Simulation summary

* BaGa2Te4 (P4/nbm): HISS (remark: doubtful) hole mass (harmonic mean over directions) 0.306 m_e
* HfTeH2 (R-3m): r2SCAN+rVV10 (remark: doubtful: the gap is so narrow that the bands may be inverted) hole mass (harmonic mean over directions) 0.287 m_e